First-principles data

ReAlGe (P4/nmm, no. 129) | LAK | effective mass of electrons 0.41 m0
B2CSe (I-42d) | GGA-PBEsol | effective mass of electrons 0.32 m0